DFT results

Within DFT (r2SCAN), Ge₃WN₆ (P6̄m2) is found to have a magnetization M of 0.0 μ_B/atom. Within r²SCAN+rVV10, ScIrSbTe₅ (P1) is found to have a magnetization M of 0.0 μ_B/atom. Y₂NiSiO₆ (Cmc2₁) was studied in r²SCAN+U, where its magnetization M equals 0.0 μ_B/atom. Within r²SCAN+rVV10, Li₃Ba₂EuBi₃ (P6₃/mcm) (remark: the magnetic order is undecided) is found to have a magnetization M of 0.8 μ_B/atom. Within hybrid DFT (HSE06), Ca₂PtIrF₈ (C2/m) is found to have a magnetization M of 0.0 μ_B/atom. SrAgAl (P6̄m2) was studied in DFT (r2SCAN), where its magnetization M equals 0.0 μ_B/atom. NbMoMn₃P₅ (P6₃mc) was studied in r²SCAN+rVV10 (remark: the magnetic order is undecided), where its magnetization M equals 0.3 μ_B/atom. Cd₂AuGaS₄ (I4̄2m) was studied in DFT (r2SCAN), where its magnetization M equals 0.0 μ_B/atom. LiMgCo3Sn3 (C2/m) was studied in DFT (r2SCAN), where its magnetization M equals 0.5 μ_B/atom. InGa₂Ge₃ (P3m1) was studied in DFT (r2SCAN), where its magnetization M equals 0.0 μ_B/atom. Mn₃BN (Cmcm) was studied in DFT (r2SCAN), where its magnetization M equals 0.0 μ_B/atom. BaYNiO4 (Pmmm) was studied in r²SCAN+U (remark: the magnetic order is undecided), where its magnetization M equals 0.1 μ_B/atom.